Calculated properties

When Ca3MoO6 [P21/c] is calculated with r2SCAN, the formation energy is -2.93 eV/atom.

When Li2HfMoO6 [Pc] is calculated with r2SCAN, the bulk modulus is 89 GPa.

When CrSeBr [Pmmn] is calculated with r2SCAN+rVV10, the volume is 23.6 Å³/atom.

We ran r2SCAN on Ba2CoSi2O7 [P-421m] and found that its density is 4.55 g/cm³, its energy above competing phases is 6 meV/atom and its cohesive energy is 6.06 eV/atom.

We ran r2SCAN+rVV10 on Pt3Sb4Se2 [P31m] and found that its net magnetic moment is 0.00 μB/atom.

When Pt3Se4 [R-3m] is calculated with r2SCAN+rVV10, the calculated band gap is 0.00 eV.

When hexagonal Pt1 Sr3 [#182] is calculated with r2SCAN, the density is 4.48 g/cm³, the energy above competing phases is -4 meV/atom, the cohesive energy is 3.34 eV/atom and the states at Fermi level is 0.42 per eV per atom.

We ran r2SCAN+rVV10 on a (110)-oriented surface of half-Heusler MgAuSn and found that its surface energy is 1.07 J/m2.